amorphous gallium zinc oxide with an atomic Ga:Zn ratio of 5:1, O atom (bonded to 3 Ga; 3.61 Å from the defect) at an O vacancy (charge 0; the missing O was bonded to 3 Ga; nearest metals Ga at 1.4 Å, Ga at 1.6 Å, Ga at 2.0 Å, Ga at 2.8 Å and Zn at 3.1 Å)
functional: HSE06 on r2SCAN geometries
remark: such values missed their lab check; a learned potential made the glass
¹⁷O C_Q: 4.51 MHz

amorphous In-Zn oxide (In:Zn = 1:2), O atom (bonded to 2 In and 2 Zn; 2.66 Å from the defect) at interstitial H (charge -1; as H on metal; nearest metals Zn at 1.8 Å, In at 2.0 Å, In at 2.1 Å, Zn at 2.9 Å and Zn at 2.9 Å)
functional: DFT-r2SCAN
remark: not checked against measurements; a learned potential made the glass; usually not the lowest form at this charge; includes a lasting rearrangement of the glass; without the cell's charged background, about 0.2 eV higher per unit of positive charge; with the core hole its sign may differ
O 1s binding energy shift without final-state effects, relative to the O average in the defect-free film: -0.19 eV
initial-state ΔBE(O 1s) vs. the same atom without the defect: -0.04 eV

α-cristobalite SiO2(101) with 4.9 single silanols per nm², band of the torsion of OH bonded to Si (one mode per cell) at the reacting site after the step O-HfBr3* + NH3 → O-HfBr2(NH2)* + HBr (earlier: HfBr4 binds at O-H and loses Br as HBr), 1.6 nm² cell
functional: DFT-PBEsol
remark: not checked against measurements; another conformer than in r2SCAN+rVV10; the product may have lower forms
infrared intensity per cell for polarization perpendicular to the surface: 1.4 km/mol

cassiterite (SnO$_{2}$), C substituting for O, net spin 1 μB at charge +5 and 0 μB at charge +4, in a metastable form at charge +5
functional: DD-r2SCAN
remark: it has rearranged away from the named sites; one charge is never the lowest (negative U); the same atoms are lower as another defect; a lower electronic state was found; an unsure charge correction; such values missed their lab check
vertical photoluminescence energy for electron capture at charge +5: 1.18 eV
vertical valence-band-to-defect transition energy, initial charge +5: 2.81 eV

low-density a-InGaZnO$_{4}$ (ρ = 5.24 g/cm³), O atom (neighbours Ga at 1.81 Å (which has 4 O), Ga at 1.84 Å (4 O), Zn at 2.01 Å (4 O)), defect-free, quenched sample 8, 1 eV broadening, energy scale calibrated to ZnO's measured peak
functional: LAK with a full core hole on r2SCAN geometries
remark: not checked against measurements; a learned potential made the glass
cross section at the 1st of 2 maxima in the O K-edge NEXAFS spectrum: 1.33 Mb
O K-edge absorption cross section at the 2nd of 2 peaks: 0.41 Mb

cubic Ir in Fm$\bar{3}$m, randomly distributed substitutional Ti on Ir sites, 2.9 per 100 lattice sites, atoms at rest, averaged over directions
functional: LDA + Kubo-Greenwood on PBEsol geometries
remark: spin-orbit coupling, which is left out, would probably raise it
electrical resistivity in the T → 0 limit: 8.4 μΩ·cm
residual electrical resistivity normalized by defect concentration: 2.9 μΩ cm per % of sites

2-atom Re cluster on the Ta(110) surface, lowest form found, unreacted with the surface
functional: DFT-PBEsol
remark: the same calculation in r2SCAN+rVV10 missed its lab check
E$_{b}$ = [n E$_{adatom}$/slab − E$_{cluster}$/slab − (n − 1) E$_{slab}$]/n: 0.00 eV
energy required to detach a single atom from the cluster onto the bare surface as an isolated adatom: -0.01 eV
E/atom above the bulk metal: 1.18 eV
mean adsorption energy per atom relative to free atoms (positive = exothermic): 7.61 eV

reaction in water in which HF, acting with H$_{3}$PO$_{4}$, cleaves the Si–O bond of a Si(OH)$_{2}$F-OSi(OH)$_{3}$ cluster used to model SiO$_{2}$, 3 further explicit waters, etchant at 1 mol/L, its parts already together, associative path
functional: ωB97M-V/C-PCM//B3LYP-D4
remark: this method missed its lab check
Gibbs free energy of the second intermediate (adduct) relative to the separated reactants at 25 °C: 39.9 kJ mol⁻¹

gaseous Cr(OAc)3, name: tris(acetato)chromium
functional: ωB97M-V//ωB97X-D3(BJ)
Cr 3d AO contribution to the ionized MO (vertical ionization): 77 %
O 2p AO contribution to the ionized MO (vertical ionization): 18 %
vacated-MO fraction outside the free atoms' occupied AO shells (vertical ionization): 4 %
root-mean-square (RMS) radius of the orbital from which the electron is removed in vertical ionization: 1.1 Å

amorphous indium gallium oxide with an atomic In:Ga ratio of 3:1, In atom (bonded to 4 O; 3.21 Å from the defect) at an O vacancy (charge 0; the missing O was bonded to 2 In and 1 Ga; nearest metals In at 1.6 Å, Ga at 1.6 Å, In at 2.3 Å, In at 3.2 Å and Ga at 3.5 Å)
functional: DFT-r2SCAN
remark: such values missed their lab check, which had only other elements; a learned potential made the glass
¹¹⁵In quadrupolar coupling constant C_Q: -209 MHz
EFG asymmetry parameter η: 0.73

reaction Ti(N(CH3)2)2Cl2* → Ti(N(CH3)2)Cl2* + N(CH3)2* on Al-terminated γ-TiAl(110) precovered with 3.7 N(CH3)2 per nm², 1.37 nm² cell
functional: harmonic transition-state theory on rev-vdW-DF2
remark: this method missed its lab check on clean surfaces' barriers; the layer rearranges into a higher form than its reference, and a lower one may exist; may be too fast, as any rise to the separated fragments isn't counted
log10 of the forward rate coefficient in s⁻¹ at 200 °C: -20.1
log10 of the forward rate coefficient in s⁻¹ at 300 °C: -15.3
log10 of the forward rate coefficient in s⁻¹ at 400 °C: -11.9
log₁₀ of the reaction probability per gas-surface collision at 300 °C, without blocking by the layer: -28.4

short-circuited metal-insulator-metal stack (metal: Pt(111), insulator: wurtzite Al$_{0.67}$Sc$_{0.33}$N(0001)), 8 cation planes thick, ordered alloy with zigzag chains of the rarer cation, fcc Pt strained to fit the film, abrupt single-domain model, with Ga in place of all the outermost cations at its top interface, polarized away from the top interface
functional: PBEsol on r2SCAN+rVV10 geometries
remark: the same calculation in HSE06 missed its lab check
electron injection barrier at the electrode from which the polarization points away: 1.33 eV
conduction-band offset from the electrode Fermi level (P toward the interface): 1.88 eV
hole barrier Φ$_{h}$ at the interface with negative bound polarization charge: 1.53 eV
hole barrier Φ$_{h}$ at the interface with positive bound polarization charge: 0.98 eV